Simulation summary

ZnSeS2 (#40) by DFT-r2SCAN => formation energy -0.34 eV per atom
Mg2WTe2Cl4 (#156) by r²SCAN+rVV10 => formation energy -1.50 eV per atom
ordered Sn0.5Ge0.5Te (#166) by HSE06+D3 => formation energy -0.18 eV per atom
rock-salt ScAs by DFT-PBEsol => formation energy -1.42 eV per atom; vs experimental value: formation enthalpy = -268 kJ/mol, or -1.39 eV/atom (298 K)
Mg3In (#194) by DFT-r2SCAN => formation energy -0.11 eV per atom
Ba2TeO5 (P4/mmm) by DFT-HSE06 => formation energy -2.10 eV per atom
Co3PtN (#221) by DFT-r2SCAN => formation energy -0.04 eV per atom
Sn2ClF3 (P213) by DFT-r2SCAN => formation energy -2.12 eV per atom